Computed values

At the DFT-PBE level, tetragonal VTi<sub>2</sub>C<sub>3</sub> (space group I4/mmm, no. 139) shows an average volume per atom of 9.7 Å³ per atom.

According to GW (G₀W₀@PBE), cubic FeMgCaH<sub>6</sub> (space group F-43m, no. 216) (-1.5% equibiaxial strain in (110)) has a calculated E<sub>g</sub>^dir of 2.649 eV.